Q: What does SCAN give for L12 Fe3Pt (+3% (111) biaxial strain)?
A: The calculated band-gap energy is 0.0 eV.